Calculated properties

| Formula | Symmetry | Case | Method | Remark | Density of states within about 0.4 eV of the Fermi level [states/eV per atom] |
|---|---|---|---|---|---|
| KZrTe2 | R3m | Br incorporated on the Te sublattice (site 2 of 2), 1 in 14 | HSE06 hybrid DFT | doubtful: the cells may differ in a second way, such as a distortion that only some of them made, so their differences needn't come from the stated change | 0.246 |